Computed values

formula & space group & method & result \\
\hline
orthorhombic CeNpO$_{8}$Y$_{2}$ & Pmmm & r2SCAN meta-GGA & saturation magnetic polarisation J$_{s}$ 0.077 T \\
RhPt6Au & C2/m & r2SCAN meta-GGA & saturation magnetic polarisation J$_{s}$ 0.33 T; spin polarization at E$_{F}$ -22 % \\
monoclinic CuFe$_{2}$O$_{14}$P$_{4}$ & P2$_{1}$/c & r²SCAN+U & saturation magnetic polarisation J$_{s}$ 0.39 T \\
Ba3Mg2PuO9 & P-3m1 & r2SCAN meta-GGA & saturation magnetic polarisation J$_{s}$ 0.055 T; spin polarization at E$_{F}$ -100 % \\
monoclinic CrK$_{3}$Se$_{6}$Y$_{2}$ & C2/m & r²SCAN+rVV10 & saturation magnetic polarisation J$_{s}$ 0.11 T \\
tetragonal BaGa$_{2}$IrMg & P4/mmm & r2SCAN meta-GGA & saturation magnetic polarisation J$_{s}$ 0.046 T; spin polarization at E$_{F}$ -19 % \\
V2Rh3Pd3 & Pmmm & r2SCAN meta-GGA & saturation magnetic polarisation J$_{s}$ 0.027 T; spin polarization at E$_{F}$ 44 % \\
triclinic Ir$_{2}$Ni$_{3}$Zn & P$\bar{1}$ & r2SCAN meta-GGA & saturation magnetic polarisation J$_{s}$ 0.41 T; spin polarization at E$_{F}$ -27 % \\
Sr4GeBi & C2/c & r2SCAN meta-GGA & saturation magnetic polarisation J$_{s}$ 0.015 T; spin polarization at E$_{F}$ -64 % \\
Gd3Ni6Al2 & Im-3m & r2SCAN meta-GGA & saturation magnetic polarisation J$_{s}$ 1.48 T; spin polarization at E$_{F}$ 32 % \\
monoclinic Co$_{7}$V$_{3}$ & C2/m & r2SCAN meta-GGA & saturation magnetic polarisation J$_{s}$ 0.35 T; spin polarization at E$_{F}$ -40 % \\
GaCr2Te4 & Fd-3m & r²SCAN+rVV10 & saturation magnetic polarisation J$_{s}$ 0.41 T; spin polarization at E$_{F}$ 68 % \\